Computed values

* hydroxylated (0001) surface of α-Al2O3 with a bridging OH density of 15.3 nm⁻², surface Al atom (bonded to 5 O; 1.4 Å below the adsorbate-free surface's top heavy atom; one of 2 alike) beside reacted MoCl5 (turned into Cl5HMoO (with OH from the slab, with no bond to the surface)), coverage 0.73 per nm²: r2SCAN+rVV10 (remark: other products may be lower) smallest bond length d(Al–O) 1.78 angstrom, distance from Al to its farthest bonded O neighbor 1.91 angstrom